intermetallic Sc3Au4Ga4 (Immm) was studied in r²SCAN, where its states at the Fermi level per eV per atom of its element (Sc 3d) equals 0.85, its states at the Fermi level per eV per atom of its element (Au 5d) equals 0.092, its states at the Fermi level per eV per atom of its element (Ga 4s) equals 0.026 and its states at the Fermi level per eV per atom of its element (Ga 4p) equals 0.28. Within r²SCAN, the titanium tantalum boride TiTaB4 (P6/mmm) is found to have a states at the Fermi level per eV per atom of its element (Ti 3d) of 0.59, a states at the Fermi level per eV per atom of its element (Ta 5d) of 0.46 and a states at the Fermi level per eV per atom of its element (B 2p) of 0.066.